The (110) surface of YPdGe2 (P21/m) (8.6 Å film) was studied in PBEsol, where its vacuum work function equals 4.06 eV.
A (10-10) slab of fully lithiated graphite (LiC6) (11.2 Å thick film) was studied in PBEsol, where its vacuum work function equals 5.56 eV.
Within r2SCAN+rVV10, a (010) slab of monoclinic Zr8N2O (C2/m) (7.6 Å thick film) is found to have a vacuum work function of 3.05 eV.
Within HSE06, a (11-20) slab of rhombohedral AlZr2C (R-3m) (9.9 Å thick film) is found to have a vacuum work function of 2.97 eV.
A (11-20) slab of rhombohedral AlPtCaSr (R3m) (10.8 Å thick film) was studied in LDA, where its vacuum work function equals 3.24 eV.
Within r²SCAN, the (100) surface of PtPd6Au2 (C2/m) (4.2 Å film) is found to have a vacuum work function of 4.98 eV.
Within PBEsol, the (110) surface of Ir4Ni5 (I4/mmm) (16.5 Å film) is found to have a vacuum work function of 5.31 eV.
The (10-11) surface of Rh2Ni3 (R-3m) (6.7 Å film) was studied in r²SCAN (remark: doubtful), where its vacuum work function equals 4.60 eV.
A (10-10) slab of trigonal Cu2YbLiP2 (P-3m1) (3.4 Å thick film) was studied in PBEsol, where its vacuum work function equals 4.39 eV.
A (100) slab of tetragonal WHf2Si2 (P4/mbm) (9.9 Å thick film) was studied in PBEsol, where its vacuum work function equals 4.15 eV.
A (11-20) slab of trigonal Ga2Au2CaSr (P-3m1) (6.8 Å thick film) was studied in HSE06, where its vacuum work function equals 3.34 eV.
Within r²SCAN, a (11-20) slab of hexagonal Ta4CN3 (P-6m2) (5.9 Å thick film) is found to have a vacuum work function of 4.49 eV.